YLuAl2O6 (P-3m1), +1% biaxial strain in the (10-10) plane
functional: MACE-MPA-0 (machine-learned potential)
energy relative to the unstrained cell: 1.888 meV/atom
mean in-plane stress, positive in tension: 2.568 GPa